Compound; Space group; Functional; Result
MgScGaS4; Imma; r2SCAN; "effective mass of holes in the a direction 0.75 m₀; c-axis hole effective mass 0.95 m₀; m_h* (∥ b) 1.2 m₀"
Ag3HfF7; Cm; r2SCAN; effective hole mass along a direction 4° from the a axis 4.5 m₀
RbBiS2; R-3m; r²SCAN+rVV10; "basal-plane hole effective mass 1.1 m₀; c-axis hole effective mass 5.4 m₀"
Ra(H2S)(SH)2; Pmc21; r²SCAN+rVV10; "effective mass of holes in the a direction 2.4 m₀; m_h* (∥ b) 3.9 m₀; c-axis hole effective mass 8.4 m₀"